DFT results

At the SOGGA level, C at the N position (site 3 of 3) in hafnium niobium nitride (Hf5NbN6) in P-6m2 (1-in-24 replacement) (remark: doubtful: it includes the strain energy of another functional's geometry) shows a substitution energy of 1.51 eV.

At the PET-MAD-S 1.6 (machine-learned potential) level, vanadium at the Hf position in HfZr2Cu intermetallic in P4/mmm (1-in-8 replacement) shows a substitution energy of 0.75 eV.